DFT results

InMe3 adsorbed on chlorinated rutile TiO2(110), with 2.6 terminal Cl and 2.6 bridging Cl per nm², coverage 0.87 per nm², intact | r2SCAN+rVV10 (remark: partly dissociated, with a bond stretched by over 18%; at best metastable, as a reacted form is lower in r2SCAN+rVV10) | shortest bond from adsorbate In to surface Cl 2.58 Å | shortest bond from adsorbate C to surface Ti 2.13 Å | largest change in In-C bond length on adsorption 0.533 Å